Calculated properties

- CaCdSn (112̄1) surface (P6̄2m): r2SCAN surface energy 0.7 J/m²
- LaSiBO₅ (P3₁): HSE06 theoretical least direct gap 7.24 eV, theoretical band gap with spin-orbit coupling 7.23 eV, density 4.65 g/cm³, energy above competing phases -23 meV/atom